DFT results

bare Al(111), band of the rock of CH3 bonded to N (the 2nd highest in wavenumber of 4 such; one mode per cell) at the reacting site after the step SiMe3(NMe2) → SiMe3* + NMe2*, 1.1 nm² cell
functional: rev-vdW-DF2
remark: such values missed their lab check in r2SCAN+rVV10; the product may have lower forms
wave number (harmonic): 1103 cm^-1

alpha-cristobalite SiO₂ (101) surface carrying 4.9 × 10¹⁴ single silanols/cm², band of the Si-O stretch of OH bonded to Si (mixed with the motion of the slab's own bonds; bend of OH bonded to Si; 5 modes per cell) at the reacting site before the step Ta-O-H* + HfCl4 → Ta-O-HfCl3* + HCl (earlier: TaCl5 binds at O-H and loses Cl as HCl, then H2O replaces the grafted group's Cl with OH, releasing HCl (four times)), 1.6 nm² supercell
functional: r²SCAN+rVV10
remark: such values missed their lab check in r2SCAN+rVV10
intensity-weighted band center in the harmonic approximation: 945 cm^-1
harmonic band position after H → D exchange: 936 cm^-1

bare InAs(110), band of the symmetric N-C stretch of CH3 bonded to N (one mode per cell) at the reacting site after the step SiMe3(NMe2) → SiMe3* + NMe2*, 1.6 nm² supercell
functional: GGA-PBEsol
remark: the product may have lower forms
wave number (harmonic): 955 cm^-1

ferroelectric orthorhombic hafnia, Ti substituting for Hf adjacent to the H interstitial, charge 0, C1 symmetry, local vibrational mode: the highest of 3, mainly a stretch of O-H
functional: RPBE at r²SCAN's lattice
wave number within the harmonic approximation: 3533 cm^-1

InGaZnO₄ (amorphous, surface OH: 6.9 nm⁻²), band of the rock of CH3 bonded to Si (mixed with the antisymmetric Si-C stretch of CH3 bonded to Si; the 2nd highest in wavenumber of 3 such; 2 modes per cell) at the reacting site after the step O-H* + SiMe3(NMe2) → O-SiMe3* + HNMe2, 1.2 nm² supercell
functional: r²SCAN+rVV10
remark: such values missed their lab check in r2SCAN+rVV10; one small patch, and a learned potential made the glass; the product may have lower forms
intensity-weighted band center in the harmonic approximation: 752 cm^-1
harmonic band position after H → D exchange: 614 cm^-1

β-phase Si₃N₄ (0001) surface with areal densities of 6.0 NH₂/nm² and 6.0 NH/nm², band of the N-H stretch of hydrogen-bonded NH2 bonded to Hf and Si (the higher in wavenumber of 2 such; one mode per cell) at the reacting site after the step N-HfCl3* + NH3 → N-HfCl2(NH2)* + HCl (earlier: HfCl4 binds at N-H and loses Cl as HCl), 1.5 nm² supercell
functional: rev-vdW-DF2
remark: such values missed their lab check in r2SCAN+rVV10; the product may have lower forms
wave number (harmonic): 3247 cm^-1

clean Mo(110) surface, band of the scissor of CH2 bonded to C and Ru (mixed with the C-C stretch of CH2 bonded to C and Ru; 2 modes per cell) at the reacting site after the step Ru(dmbd)(CO)3 → Ru(dmbd)(CO)2* + CO* (dmbd = 2,3-dimethylbutadiene), 1.1 nm² supercell
functional: GGA-PBEsol
remark: such values missed their lab check in r2SCAN+rVV10; the product may have lower forms
intensity-weighted band center in the harmonic approximation: 1442 cm^-1

GaN(10-10), with one NH2 on each top Ga and one H on each top N, loss peak (mostly the N-H stretch of weakly hydrogen-bonded NH bonded to three Ga) in the infrared difference spectrum (after less before, reacting groups only, field normal to the surface, 20 cm-1 line width) of the step N-H* + SiMe3(NMe2) → N-SiMe3* + HNMe2, 1.0 nm² cell
functional: r²SCAN+rVV10
remark: the product may have lower forms
wave number (harmonic): 3329 cm^-1

cubic yttria, N substituting for O adjacent to the Y vacancy, charge +2, C1 symmetry, local vibrational mode: the highest of 3
functional: HSE06 at r²SCAN's lattice
remark: its lab check passed, but had no case like this
wave number within the harmonic approximation: 1413 cm^-1

Si(100)-(2×1), with one H on each dimer atom, band of the umbrella of CH3 bonded to C (2 modes per cell) at the reacting site after the step Si-H* + Hf(MeCp)2Me(OMe) → Si-Hf(MeCp)2(OMe)* + CH4, 1.2 nm² cell
functional: r²SCAN+rVV10
remark: the product may have lower forms
intensity-weighted band center in the harmonic approximation: 1394 cm^-1

zircon (ZrSiO₄), P substituting for Si adjacent to the H interstitial, charge 0, Cs symmetry, local vibrational mode: the 2nd highest of 5, a bend or wag of H across its bond to P
functional: PBEsol at r²SCAN's lattice
wave number within the harmonic approximation: 1415 cm^-1

clean W(110) surface, gain peak (mostly the wag of CH2 bonded to C and S) in the infrared difference spectrum (after less before, reacting groups only, field normal to the surface, 20 cm-1 line width) of the step EtSH → SEt* + H* (EtSH dissociates at a bond to H), 1.1 nm² supercell
functional: r²SCAN+rVV10
remark: such values missed their lab check in r2SCAN+rVV10; the product may have lower forms
wave number (harmonic): 1238 cm^-1

hexagonal lanthana (P3̄m1, #164), Ge substituting for La adjacent to Si substituting for La, charge 0, C1 but nearly Cs symmetry, local vibrational mode: the 2nd highest of 4 found about its light atoms
functional: PBEsol at r²SCAN's lattice
remark: its lab check passed, but had no case like this
wave number within the harmonic approximation: 798 cm^-1

monoclinic gallium(III) oxide, Be substituting for Ga adjacent to Ca substituting for Ga, charge 0, at a 6-fold site of Ga and a 4-fold site of Ga, C1 symmetry, local vibrational mode: the highest of 2
functional: RPBE at r²SCAN's lattice
remark: its lab check passed, but had no case like this
wave number within the harmonic approximation: 945 cm^-1

boron nitride (BN) (F4̄3m, #216), S substituting for N adjacent to the H interstitial, charge 0, C3v symmetry, local vibrational mode: the highest of 2, mainly a stretch of B-H
functional: PBEsol at r²SCAN's lattice
wave number within the harmonic approximation: 2786 cm^-1

2H-tungsten diselenide (P6₃/mmc, #194), N substituting for Se adjacent to Ta substituting for W, 2H polytype, at the measured lattice, charge 0, Cs symmetry, local vibrational mode: the 2nd highest of 4
functional: RPBE
wave number within the harmonic approximation: 574 cm^-1